| formula | symmetry | method | atomic volume [Å3/atom] |
|---|---|---|---|
| trigonal TaW₂CN₂ | P3m1 | MACE-MPA-0 (machine-learned potential) | 10.4 |